## Ba6Ag2In in Immm
r2SCAN meta-GGA results
total magnetic moment per atom: 0.01 μ_B/atom

## NaFe₃Br₉ in Cc, No. 9
r²SCAN+U+rVV10 results
total magnetic moment per atom: 0.00 μ_B/atom